| Crystal | System | Method | Remark | Result |
|---|---|---|---|---|
| gas-phase EI fragmentation CF2ClI + e⁻ → [CF2I]⁺ + Cl + 2e⁻ | - | CCSD(T)//ωB97X-D3(BJ) | - | thermodynamic threshold (T = 0 K) 11.43 eV |
| melt-quenched amorphous InGaZnO4 (quench rate 3 K/ps) | In atom (bonded to 6 O at 2.08 to 2.34 Å), quenched sample no. 7, free of defects | r2SCAN with semicore states | such values missed their lab check, which had only other elements; a learned potential made the glass | C_Q(¹¹⁵In) -235 MHz |
| benzaldehyde adsorbed on hydroxylated α-Al2O3(0001), with 15.3 bridging OH per nm² | coverage 0.73 per nm², intact | RPBE-D3//r2SCAN+rVV10 | not checked against measurements | E_ad (negative values indicate attraction to the surface) -0.82 eV |
| α-cristobalite SiO2(101) surface with 4.9 single silanol groups per nm² | C atom (in C2H7HfO3Zn; bonded to 2 H, C and Zn) of the adsorbed product of the step Hf-O-H* + ZnEt2 → Hf-O-ZnEt* + C2H6 (earlier: HfCl4 binds at O-H and loses Cl as HCl, then H2O replaces the grafted group's Cl with OH, releasing HCl (three times)), surface concentration Γ = 0.61 nm⁻² | r2SCAN on r2SCAN+rVV10 geometries | the product may have lower forms | Q_Bader of C (ground state) -0.29 e; Bader charge on core-ionised C, counting the hole's positive charge -1.15 e; adsorbate's uptake of Bader electrons in response to core ionisation (overstates the charge transfer) 0.08 |